Compound; Symmetry; Theory; Mean atomic volume [Å³/atom]
Ga2Al3As3Sb2; Imm2; PBEsol; 25.2